Simulation summary

Within HSE06, a (0001)-oriented surface of Pd2Sn3 in P63/mmc (19.5 Å thick) is found to have a WF of 3.9 eV.

A (11-20)-oriented surface of Cd3Zn2S2Se3 in R3m (4.1 Å thick) was studied in PBEsol, where its surface energy σ equals 0.3 J m-2.

Within HSE06, a (100)-oriented surface of LaMn2GeSi in I4mm (4.0 Å thick) is found to have a total magnetic moment per atom of 1.6 μB per atom.

A 2D form of La2GeI2 in P-3m1 (3 monolayers) was studied in HISS, where its calculated Eg^dir equals 0.896 eV.

A (100)-oriented surface of Ti2BN in Cmcm (6.2 Å thick) was studied in HSE12s, where its WF equals 3.7 eV.

Within mBEEF, a 2D form of NbSn2S6 in P-31m (2 monolayers) (remark: doubtful: the cells may differ in a second way, such as a distortion that only some of them made, so their differences needn't come from the stated change) is found to have a WF of 6.2 eV.

The (100) surface of AgZnAsO4 in I-4 (12.4 Å film) was studied in HISS+SOC, where its ionisation energy equals 8.3 eV.

Within PBEsol, Ta6Ru7 in R-3m is found to have a mean density of states in a window of roughly ±0.4 eV centred on EF of 1.126 states/eV per atom, an isotropic shear modulus μ (Hill approximation) of 95.66 GPa, a polycrystalline Young's modulus (Hill) of 257.4 GPa, a C11 of 420.8 GPa, a C12 of 226.5 GPa and a C13 of 187.2 GPa.

Within HSEsol, a (100)-oriented surface of MgZnSe2 in Pmn21 (8.2 Å thick) is found to have an EA of 3.4 eV.

Gd6AsO8 in P3 (middle impurity pair) was studied in PBEsol (remark: doubtful), where its total spin magnetic moment of the cell equals 83.88 Bohr magnetons and its largest atomic spin magnetic moment equals 6.849 Bohr magnetons.

Within PBEsol, a (001)-oriented surface of Sr5Se4Te in I4/m (6.3 Å thick) is found to have a surface energy σ of 0.4 J m-2.

Y4IrSi7 in Cmcm (distant dopant pair) was studied in optB88-vdW (remark: doubtful: it includes the strain energy of another functional's geometry), where its pair interaction energy E_int (negative values indicate attraction) equals 0.722 eV.